DFT results

DFT-r2SCAN gives NbIr4Zn3 intermetallic in P4/mmm, tetragonal a g(EF) of 0.21 per eV per atom.
DFT-HSE06 predicts that francium cobalt oxide (Fr6Co2O5) in Cm, monoclinic has a theoretical smallest direct gap of 2.08 eV and a theoretical Eg (with SOC) of 2.10 eV.
r²SCAN+rVV10 predicts that francium potassium europium bromide (Fr2KEuBr6) in Fm-3m, cubic has a magnetization of 0.17 T.
DFT-r2SCAN gives Mg2AuZn3 in Fmmm a wavelength at the reflectance minimum of 620 nm and a reflectance at the dip minimum of 65 %.
DFT-r2SCAN predicts that strontium indium plutonium oxide (SrInPuO6) in P-31c, trigonal has a theoretical smallest direct gap of 1.90 eV and a theoretical Eg (with SOC) of 1.57 eV.
r²SCAN+rVV10 shifted to the HSE06 gap predicts that WS2 (tungsten disulphide) in P-6m2, hexagonal has a theoretical E_onset − Eg of 0.58 eV, an optical absorption edge at 10 μm⁻¹ (direct transitions only) of 2.39 eV, an α_dir(589 nm) of 0.00 per μm and a maximum theoretical PV efficiency for a 0.5-micrometer-thick absorber (direct absorption only) of 11.8 %.
DFT-r2SCAN gives Ti8C3O3N in R-3m an elastic modulus c11 of 402 GPa, an elastic modulus c12 of 140 GPa, an elastic modulus c13 of 140 GPa, an elastic modulus c33 of 355 GPa, an elastic modulus c44 of 131 GPa and an elastic modulus c14 of -9.2 GPa.
r²SCAN+U+rVV10 predicts that MnWO4 (manganese(II) tungstate) in C2/c, monoclinic has an electron effective mass for density of states calculations of 1.6 m_e, a 300 K effective density of conduction-band states NC of 5.3e+19 cm^-3, a ΔE to next CB (same spin) of 0.40 eV, an effective mass (holes) of 4.6 m_e, a density of states effective mass of holes of 5.3 m_e and an effective DOS Nv (T = 300 K) of 3.1e+20 cm^-3.
DFT-r2SCAN predicts that silver magnesium ruthenium oxide (Ag3Mg2RuO6) in C2/m, monoclinic (remark: elastically unstable) has an elastic modulus c11 of 210 GPa, an elastic modulus c12 of 78.6 GPa, an elastic modulus c13 of 64.0 GPa, an elastic modulus c22 of 246 GPa, an elastic modulus c23 of 100 GPa and an elastic modulus c33 of 234 GPa.
r²SCAN+rVV10 gives Pb2CdO2Cl2 in C2/m a mh* (∥ b) of 1.2 m_e, a hole mass 15° off the c-axis of 1.6 m_e and a hole effective mass at 15 degrees from the direction perpendicular to the bc plane of 2.3 m_e.
r²SCAN+rVV10 gives Nb2PtSe2S4 in C2/m, monoclinic a CIE L* of 66, a CIE 1976 a* coordinate of -1, a b* of -2 and a C* of 2.
r²SCAN+rVV10 predicts that rubidium potassium silver chloride (RbKAgCl3) in P2_1/m, monoclinic has a b-axis electron effective mass of 0.51 m_e, an electron m* at 2° relative to the c axis of 0.85 m_e and an electron mass in a direction 2° away from the perpendicular to the b–c plane of 1.3 m_e.
DFT-r2SCAN predicts that HfRuGa5 intermetallic in P4/mmm, tetragonal has a cell volume per atom of 16.7 Å³ per atom.
DFT-r2SCAN predicts that Rh (metallic rhodium) has a number of 4d electrons per rhodium atom in filled states of 8.1 and a Rh 4d-band center vs. EF (occupied states) of -3.15 eV.
DFT-r2SCAN gives Hf2RuAu3 intermetallic in P4mm, tetragonal a CIE L* of 75, a CIE 1976 a* coordinate of 0.00, a b* of -2 and a C* of 2.
DFT-r2SCAN gives zirconium molybdenum nitride (Zr5MoN6) in C2/m, monoclinic a worst-axis ρ0λ of 13.7 ×10⁻¹⁶ Ω m².